O vacancy with 2 added H atoms near the amorphous Al₂O₃/amorphous SiO₂ interface, 2.6 Å into the amorphous Al2O3 from interface 1; TASK (remark: one site in one model; a metastable level in HSE06; the passivant doesn't stay bonded at the defect; an unsure charge correction; the same calculation in HSE06 missed its lab check); transition level above valence band of amorphous Al2O3 (+4/+3): 2.86 eV
Cd-doped layered hexagonal ZnO (8.33% of cation sites, layers held flat), clamped to the wurtzite phase's (0001) plane at -1% biaxial strain, one quasi-random Zn44Cd4O48 cell; HSE06 on r2SCAN+rVV10 geometries (remark: not checked against measurements); energy relative to the wurtzite film: 354.7 meV per formula unit
polar orthorhombic (Pca21) ZrO₂ with La on 9.38% of the cation sites and V on 9.38% of the cation sites, stress-free, one quasi-random Zr26La3V3O64 cell; r2SCAN+rVV10 (remark: the polar phase is strongly distorted); mean Born effective charge of La: 4.36 e; mean Born effective charge of Zr: 5.43 e; mean Born effective charge of V: 5.30 e; mean Born effective charge of O: -2.66 e
hydroxylated (0001) surface of α-quartz SiO₂ with 9.7 geminal Si-OH groups per nm², etch step (*O)SiF3 + PF3(g) → *OPF2 + SiF4(g) (PF3 breaking the last Si-O back bond; once the site has reacted with 1 HF), 1.44 nm² cell; HSE06-D3(BJ)//r2SCAN+rVV10 with a ωB97M-V cluster correction (remark: not checked against measurements; a better way to the gas may need less); desorption energy of the gaseous product: 0.28 eV
gallium phosphide, substitutional O impurity at the P site (O_{P}), charge -1, Cs symmetry; HSE06 at r2SCAN's lattice; mean distance from O to 2 Ga neighbours (for the defect's O, 64-site cell, one k-point): 1.913 Å
Al₃Ir intermetallic (No. 194), isolated 0.77 nm thick (0001) slab, 6 atomic layers, both faces Al-terminated and cut 1.32 Å above the next Al/Ir layer; PBEsol on rescaled r2SCAN geometries; density of states at the Fermi level: 0.346 states/(eV atom)
a-Al₂O₃, one triplet O2 molecule, at one cell's bottleneck, centred 1.63 Å from the nearest atom of the undisturbed glass, closest contact O to Al 1.92 Å; r2SCAN on r2SCAN+rVV10 geometries (remark: not checked against measurements; a learned potential made the glass; bonds of the glass change; the search can miss sites where the gas takes an electron or reacts; for the intact gas, which may also react with the glass; the gas reacts beyond the saddle; the gas is partly an ion, which semilocal DFT favours; some of the gas's spin passes to the glass; a lower path may be missing); barrier to permeation (highest point of the easiest path through the glass, relative to the free gas): 5.05 eV; barrier to diffusion (highest point of the easiest path through the glass, relative to the lowest site): 4.21 eV
rutile GeO2 (P42/mnm), Si on Ge's site next to Si on Ge's site, charge 0, atom: O with 2 Si at 1.81 to 1.88 Å and 1 Ge at 1.90 Å, 1.8 Å from the defect; r²SCAN; Bader charge of O (ground state): -1.50 e; change in the Bader charge of O (from the perfect crystal): -0.21 e
bare Pd(111) slab, surface Pd atom (bonded to 9 Pd, and to O of the adsorbate; 0.1 Å above the adsorbate-free surface's top heavy atom) beside intact adsorbed acetic acid, coverage 0.95 per nm²; RPBE ΔSCF on r2SCAN+rVV10 geometries; core-level Pd 3d5/2 binding energy (from the Fermi level, calibrated to one measured line): 335.05 eV; core-level Pd 3d5/2 binding-energy shift (relative to the substrate's own line): -0.03 eV
Al(CH₃CH(CH₂)CH₃)3Br* → Al(CH₃CH(CH₂)CH₃)3* + Br* step on Al-terminated ZrAl₃(110) in the D0₂₃ (tI16) structure; rev-vdW-DF2 (remark: this method missed its lab check; no saddle was found on the path; a reactant or product has no intact minimum); energy of the proposed path's top above the adsorbed reactant: 0.19 eV
amorphous In-Zn oxide (In:Zn = 5:1), O atom (bonded to 4 In; 2.89 Å from the defect) at an O vacancy holding one H (charge +1; as H on metal; the missing O was bonded to 3 In; nearest metals In at 1.9 Å, In at 2.0 Å, In at 2.1 Å, In at 3.6 Å and In at 3.7 Å); HSE06 on r2SCAN geometries (remark: such values missed their lab check; a learned potential made the glass); quadrupole coupling C_Q of ¹⁷O: 5.07 MHz
unsupported 6-cation-layer Hf₀.₅Zr₀.₅O₂ (001) slab cleaved from the monoclinic P21/c phase, Hf and Zr in alternate planes, 2×1 cell, bare, doped with 2 Nd for Hf and 1 O vacancy per 53 Å² cell, dopants in the second cation layer at the face with the lower vacuum level before doping; r2SCAN+rVV10 (remark: not checked against measurements; the doped film is only metastable; includes a move of the O vacancy to the surface); mean change on doping in the bond vectors of cation layer 1 (counted from the face with the higher vacuum level before doping): 0.03 Å; mean change on doping in the bond vectors of cation layer 2 (counted from the face with the higher vacuum level before doping): 0.03 Å; mean change on doping in the bond vectors of cation layer 3 (counted from the face with the higher vacuum level before doping): 0.08 Å; mean change on doping in the bond vectors of cation layer 4 (counted from the face with the higher vacuum level before doping): 0.21 Å; mean change on doping in the bond vectors of cation layer 5 (counted from the face with the higher vacuum level before doping): 0.67 Å; mean change on doping in the bond vectors of cation layer 6 (counted from the face with the higher vacuum level before doping): 0.62 Å
anatase TiO2 with 3 P for Ti and 1 Li for Ti in 16 formula units, lowest arrangement found, stress-free; LDA (remark: the same calculation in r2SCAN+rVV10 missed its lab check; the rutile cell can't hold a distortion that may lower it; these methods wrongly put other TiO2 phases below rutile); energy relative to the rutile phase: 6.6 meV per formula unit
wurtzite AlN with 8.33% Fe on the cation sublattice, stress-free, one quasi-random Al44Fe4N48 cell, single domain; r2SCAN+rVV10 (remark: not checked against measurements); elastic constant C11: 392 GPa; elastic constant C12: 142 GPa; elastic constant C13: 113 GPa; elastic constant C33: 370 GPa; elastic constant C44: 115 GPa
the gas-phase oxidative addition Pt(CH3)2(CO) + HI → PtH(CH3)2I(CO); ωB97X-D3(BJ) (remark: a species has a lower, rearranged form); Hirshfeld charge on the Pt in the product: 0.37 e
unsupported 6-cation-layer ZrO₂ (-111) slab cleaved from the monoclinic P21/c phase, bare, doped with 2 Ga for Zr and 1 O vacancy per 44 Å² cell, dopants in the middle layers; r2SCAN+rVV10 (remark: not checked against measurements); solution energy (taking up β-Ga2O3 and giving off monoclinic ZrO2): 1.330 eV per Ga; magnitude of the change on doping in the vacuum-level step: 0.10 eV
GaN(10-10) slab with each top Ga terminated by a single NH₂ and each top N by a single H, surface N atom (bonded to 3 H and Ga; donating an H bond to Cl, donating an H bond to N; 0.1 Å above the adsorbate-free surface's top heavy atom) beside reacted HCl (split into Cl (with no bond to the surface) and H (on N)), coverage 1.01 per nm²; r2SCAN ΔSCF on r2SCAN+rVV10 geometries (remark: its lab check passed, but had no case like this; other products may be lower); core-level N 1s binding energy (from the vacuum level of the adsorbate-free surface, calibrated to one measured line): 404.13 eV; core-level N 1s binding-energy shift (relative to the substrate's own line): 3.06 eV; initial-state part of the N 1s shift (relative to the substrate's own line): 1.38 eV; final-state (screening) part of the N 1s shift (relative to the substrate's own line): 1.68 eV
Si–N bond cleavage in Si(NH₂)₃-NHBH₂ (a cluster model of SiBN) by HF in aqueous solution, 3 further explicit waters, etchant at 1 mol/L, associative path; ωB97M-V/C-PCM//B3LYP-D4 (remark: this method missed its lab check; probably overstates the barrier, as another protonated group would leave first; ωB97M-V's Si-N barriers are far below those from measured etch rates); Gibbs energy barrier at 25 °C (largest rise from the reactants or any minimum reached first): 92.5 kJ/mol
wurtzite AlN co-doped with Ca (16.7% of cation sites) and Hf (16.7% of cation sites), (0001) film at +3% biaxial strain, one quasi-random Al32Ca8Hf8N48 cell, uniform polarization reversal through the layered hexagonal structure; LDA (remark: the same calculation in r2SCAN+rVV10 missed its lab check; real films switch at far lower fields); intrinsic coercive field from the path's steepest slope (forward): 13.5 MV/cm; intrinsic coercive field from the path's steepest slope (backward): 13.4 MV/cm
a-In–Ga–Zn–O with cation ratio In:Ga:Zn = 1:1:4, Zn atom (bonded to 4 O; 2.54 Å from the defect) at interstitial H (charge -1; as a hydroxyl; nearest metals Zn at 2.3 Å, Zn at 2.5 Å, Zn at 2.5 Å, Zn at 2.6 Å and Zn at 2.9 Å); HSE06 on r2SCAN geometries (remark: such values missed their lab check; a learned potential made the glass; metals trap two of the electrons, and in HSE06 such forms are almost never as stable as charge +1; includes a lasting rearrangement of the glass); quadrupole coupling C_Q of ⁶⁷Zn: -10.2 MHz
a-InGaZnO₄ cooled at a rate of 3 × 10¹² K/s, O atom (bonded to 3 In; 3.23 Å from the defect) at interstitial H (charge +1; as a hydroxyl; nearest metals Ga at 2.4 Å, Zn at 2.5 Å, In at 2.6 Å, In at 3.1 Å and Zn at 3.1 Å); r²SCAN (remark: such values missed their lab check; a learned potential made the glass); quadrupole coupling C_Q of ¹⁷O: 4.66 MHz; field-gradient asymmetry η: 0.50
clean monoclinic ZrO₂(-111), ordered monolayer of the thiol C7H8S (R-SH → RS* + H*, R = benzyl, H* on a surface anion), 2.25 molecules per nm², 1 per cell; rev-vdW-DF2 (remark: this kind of calculation missed its lab check); monolayer thickness (from the uncoated surface's top atom to the molecules', not counting H): 3.6 Å
phosphosilicate glass with one P to eight Si (modelled as Si32P4O74), reaction Si-O + CH3OH → Si-OCH3 + H-O of one molecule with one Si-O bond, at one 1.63 Å bond picked for a low transition state, with the attacked Si bonded to 4 O, and the leaving O to 1 P and 1 Si at an angle of 155° to the bond; r2SCAN on r2SCAN+rVV10 geometries (remark: barely checked against measurements; the glass is a bond-switching model; probably about 0.2 eV too low, to judge by coupled cluster on molecules); transition-state energy (relative to the free gas and the empty glass): 0.60 eV; activation barrier (from the molecule's lowest state beside the bond): 0.76 eV
bare 4H-polytype SiC(11-20), surface Si atom (bonded to 3 C, and to F of the adsorbate; level with the adsorbate-free surface's top heavy atom) beside reacted HF (split into F (on Si) and H (on C)), coverage 0.93 per nm²; PBEsol ΔSCF on r2SCAN+rVV10 geometries (remark: other products may be lower); core-level Si 2p3/2 binding energy (from the vacuum level of the adsorbate-free surface, calibrated to one measured line): 105.95 eV; core-level Si 2p3/2 binding-energy shift (relative to the substrate's own line): 0.38 eV
amorphous HfO2 with 6.7 OH per nm², then modified (added HCl: 0.8 per nm²), recoil ejection of H2O from the surface, kick along the outward normal to the group H2O as a whole, which has 1 O-Hf bond to the surface and whose O lies 0.73 Å below the highest atom, 1.19 nm² cell at 0 K; r2SCAN molecular dynamics (remark: not checked against measurements; may be off, as the trajectory didn't conserve energy well; a learned potential made the glass; the threshold for a recoil of one of its atoms alone could be quite different); threshold recoil energy: 1.88 eV; ratio of the threshold recoil energy to the frozen-atom removal energy: 0.84
an adatom of Ni on free-standing monolayer GeSe (puckered); r2SCAN+rVV10 + SOC (remark: an unsure charge correction; such values missed their lab check); transition level above valence band (-1/-2): 1.41 eV; transition level below conduction band (-1/-2): 0.16 eV; transition level relative to the vacuum level (-1/-2): -3.56 eV
transition state of the gas-phase abstraction Rh(Me-amd)(CO)2 + Cl → Rh(CH3NC(CH2)NCH3)(CO)2 + HCl, doublet path; Me-amd: N,N'-dimethylacetamidinate; ωB97X-D3(BJ); C-H distance (breaking bond): 1.45 Å; C-H Mayer bond order (breaking bond): 0.41; Cl-H distance (forming bond): 1.53 Å; Cl-H Mayer bond order (forming bond): 0.56
aluminum nitride, Ca-Zr pair (Ca_{Al}–Zr_{Al}), charge -1, spin 1/2, about Cs symmetry, nucleus: Ca with 4 N at 2.19 to 2.26 Å, part of the defect, 3.23 Å from the atom with the most spin; DD-PBE0 on HSE06 geometries; quadrupole coupling eQVzz/h of ⁴³Ca: -1.30 MHz; net spin on the atom (in its Voronoi cell): 0.030 electrons
beta-gallium oxide (No. 12), substitutional Ta impurity at the Ga site (Ta_{Ga}), charge +1, spin 1/2, on the Ga site with 6 O at a mean 2.00 Å, about Cs symmetry, nucleus: O with 4 Ga at 1.87 to 2.09 Å, 3.66 Å from the atom with the most spin, mean of 2 alike; r2SCAN on HSE06 geometries (remark: sensitive to the k-mesh; in a test radical the isotropic part was over 25% off the all-electron value); isotropic ¹⁷O hyperfine coupling a: -10.7 MHz; axial ¹⁷O hyperfine coupling b (A∥ = a + 2b): -0.67 MHz
molybdenum (No. 229), (100) cleavage through a layer of substitutional Y on Mo sites, 2.52 Y per nm² or 1 per 4 primitive cells of the plane, neutral cell, cut between atomic planes 1.58 Å apart; PBEsol on rescaled r2SCAN geometries (remark: not checked against measurements; may be of another magnetic state); relaxed work of separation (both faces together): 5.70 J/m²
wz-Zn₀.₆₇Mg₀.₃₃O alloyed with Se at an anion fraction of 4.17%, stress-free, one quasi-random Zn32Mg16O46Se2 cell, single domain; HSE (remark: not checked against measurements); elastic constant C11: 199 GPa; elastic constant C12: 108 GPa; elastic constant C13: 95 GPa; elastic constant C33: 188 GPa; elastic constant C44: 46 GPa
cyclo[C(CHCH₃)CHCHCHCH]/NiAl(100) adsorption system (Al-terminated surface); rev-vdW-DF2; shortest bond from adsorbate C to surface Al: 2.14 Å; longest C-C bond length within the adsorbate: 1.52 Å